Computed values

Within r2SCAN, the 99Ru Mössbauer parameters of HfTiRu (Imma, No. 74) is found to have a Ru Mössbauer shift δ (w.r.t. Ru metal) of 0.19 mm/s, a quadrupole coupling eQV_zz at the Ru site of -0.85 mm/s, a main component V$_{zz}$ of the EFG tensor at Ru of -11.0 ×10²¹ V/m² and a (V$_{xx}$ − V$_{yy}$)/V$_{zz}$ at the Ru site of 0.05.

The 99Ru Mössbauer parameters of Y$_4$RuPd$_2$ (R$\bar{3}$m, No. 166) was studied in r2SCAN, where its Ru Mössbauer shift δ (w.r.t. Ru metal) equals -0.04 mm/s, its quadrupole coupling eQV_zz at the Ru site equals 0.11 mm/s, its main component V$_{zz}$ of the EFG tensor at Ru equals 1.44 ×10²¹ V/m² and its (V$_{xx}$ − V$_{yy}$)/V$_{zz}$ at the Ru site equals 0.00.

The 99Ru Mössbauer parameters of Ru$_2$Zn$_3$ (P4$_1$32, No. 213) was studied in r2SCAN, where its Ru Mössbauer shift δ (w.r.t. Ru metal) equals -0.13 mm/s, its quadrupole coupling eQV_zz at the Ru site equals -0.52 mm/s, its main component V$_{zz}$ of the EFG tensor at Ru equals -6.75 ×10²¹ V/m² and its (V$_{xx}$ − V$_{yy}$)/V$_{zz}$ at the Ru site equals 0.00.

Within r2SCAN, the 99Ru Mössbauer parameters of VCrRuAl (F$\bar{4}$3m, No. 216) is found to have a Ru Mössbauer shift δ (w.r.t. Ru metal) of -0.11 mm/s and a quadrupole coupling eQV_zz at the Ru site of 0.00 mm/s.

Within r2SCAN, the 99Ru Mössbauer parameters of La$_6$Ru$_2$Ga (C2/m, No. 12) is found to have a Ru Mössbauer shift δ (w.r.t. Ru metal) of -0.03 mm/s, a quadrupole coupling eQV_zz at the Ru site of 1.19 mm/s, a main component V$_{zz}$ of the EFG tensor at Ru of 15.3 ×10²¹ V/m² and a (V$_{xx}$ − V$_{yy}$)/V$_{zz}$ at the Ru site of 0.20.

The 99Ru Mössbauer parameters of Ru$_2$HfIn (P4/mmm, No. 123) was studied in r2SCAN, where its Ru Mössbauer shift δ (w.r.t. Ru metal) equals -0.46 mm/s, its quadrupole coupling eQV_zz at the Ru site equals -0.38 mm/s, its main component V$_{zz}$ of the EFG tensor at Ru equals -4.91 ×10²¹ V/m² and its (V$_{xx}$ − V$_{yy}$)/V$_{zz}$ at the Ru site equals 0.23.

Within r2SCAN, the 99Ru Mössbauer spectrum of Ru2TbCP (Cmcm) is found to have a Ru Mössbauer shift δ (w.r.t. Ru metal) of -0.26 mm/s, a quadrupole coupling eQV_zz at the Ru site of 0.39 mm/s, a main component V$_{zz}$ of the EFG tensor at Ru of 5.09 ×10²¹ V/m² and a (V$_{xx}$ − V$_{yy}$)/V$_{zz}$ at the Ru site of 0.87.

The 99Ru Mössbauer parameters of SrRuIrGa$_2$ (I$\bar{4}$m2, No. 119) was studied in r2SCAN, where its Ru Mössbauer shift δ (w.r.t. Ru metal) equals -0.46 mm/s, its quadrupole coupling eQV_zz at the Ru site equals 0.32 mm/s, its main component V$_{zz}$ of the EFG tensor at Ru equals 4.08 ×10²¹ V/m² and its (V$_{xx}$ − V$_{yy}$)/V$_{zz}$ at the Ru site equals 0.00.

The 99Ru Mössbauer parameters of Ba$_2$RuPtGa$_6$ (R$\bar{3}$m, No. 166) was studied in r2SCAN, where its Ru Mössbauer shift δ (w.r.t. Ru metal) equals -0.35 mm/s, its quadrupole coupling eQV_zz at the Ru site equals -0.08 mm/s, its main component V$_{zz}$ of the EFG tensor at Ru equals -1.08 ×10²¹ V/m² and its (V$_{xx}$ − V$_{yy}$)/V$_{zz}$ at the Ru site equals 0.00.

The 99Ru Mössbauer parameters of SmRu$_4$B$_4$ (I4$_1$/acd, No. 142) was studied in r2SCAN, where its Ru Mössbauer shift δ (w.r.t. Ru metal) equals -0.23 mm/s, its quadrupole coupling eQV_zz at the Ru site equals -0.44 mm/s, its main component V$_{zz}$ of the EFG tensor at Ru equals -5.66 ×10²¹ V/m² and its (V$_{xx}$ − V$_{yy}$)/V$_{zz}$ at the Ru site equals 0.85.

Within r2SCAN, the 99Ru Mössbauer parameters of RuTa$_2$O$_7$F (Cmmm, No. 65) is found to have a Ru Mössbauer shift δ (w.r.t. Ru metal) of 0.06 mm/s, a quadrupole coupling eQV_zz at the Ru site of 0.78 mm/s, a main component V$_{zz}$ of the EFG tensor at Ru of 10.0 ×10²¹ V/m² and a (V$_{xx}$ − V$_{yy}$)/V$_{zz}$ at the Ru site of 0.95.

The 99Ru Mössbauer parameters of BaRuO$_4$F (P$\bar{1}$, No. 2) was studied in r2SCAN, where its Ru Mössbauer shift δ (w.r.t. Ru metal) equals 0.75 mm/s, its quadrupole coupling eQV_zz at the Ru site equals -0.73 mm/s, its main component V$_{zz}$ of the EFG tensor at Ru equals -9.44 ×10²¹ V/m² and its (V$_{xx}$ − V$_{yy}$)/V$_{zz}$ at the Ru site equals 0.25.

Within r2SCAN, the 99Ru Mössbauer parameters of NbMnRuGe (F$\bar{4}$3m, No. 216) is found to have a Ru Mössbauer shift δ (w.r.t. Ru metal) of -0.35 mm/s and a quadrupole coupling eQV_zz at the Ru site of 0.00 mm/s.

The 99Ru Mössbauer parameters of TiCoRuZn (P4mm, No. 99) was studied in r2SCAN, where its Ru Mössbauer shift δ (w.r.t. Ru metal) equals -0.20 mm/s, its quadrupole coupling eQV_zz at the Ru site equals -0.06 mm/s, its main component V$_{zz}$ of the EFG tensor at Ru equals -0.71 ×10²¹ V/m² and its (V$_{xx}$ − V$_{yy}$)/V$_{zz}$ at the Ru site equals 0.00.

Within r2SCAN+rVV10, the 99Ru Mössbauer spectrum of SrRuGe (P4/nmm) is found to have a Ru Mössbauer shift δ (w.r.t. Ru metal) of -0.46 mm/s, a quadrupole coupling eQV_zz at the Ru site of 0.58 mm/s, a main component V$_{zz}$ of the EFG tensor at Ru of 7.54 ×10²¹ V/m² and a (V$_{xx}$ − V$_{yy}$)/V$_{zz}$ at the Ru site of 0.00.

Within r2SCAN, the 99Ru Mössbauer spectrum of RuHfCa2O6 (P21/c) is found to have a Ru Mössbauer shift δ (w.r.t. Ru metal) of -0.26 mm/s, a quadrupole coupling eQV_zz at the Ru site of 1.36 mm/s, a main component V$_{zz}$ of the EFG tensor at Ru of 17.6 ×10²¹ V/m² and a (V$_{xx}$ − V$_{yy}$)/V$_{zz}$ at the Ru site of 0.31.